DFT-r2SCAN gives a Zn atom (bonded to 4 O; 3.17 Å from the defect) at an O vacancy holding one H (charge -1; as H on metal; the missing O was bonded to 2 Ga and 1 Zn; nearest metals Ga at 1.4 Å, Ga at 1.6 Å, Zn at 1.7 Å, Zn at 3.2 Å and Zn at 3.3 Å) in a-Ga-Zn-O (cation ratio Ga:Zn = 1:5) (remark: such values missed their lab check; a learned potential made the glass; it may ionize in a larger cell; metals trap two of the electrons, and in HSE06 such forms are almost never as stable as charge +1) a ⁶⁷Zn quadrupole coupling constant (C_Q) of 15.9 MHz and an EFG asymmetry parameter η of 0.61.